Simulation summary

cristobalite-like GeSe2 (I-42d), germanium-site tungsten; HSE06 hybrid DFT; minimum W–Se interatomic distance in charge state -2: 2.39 Å; off-center distance of the W dopant, charge state -2: 0.45 Å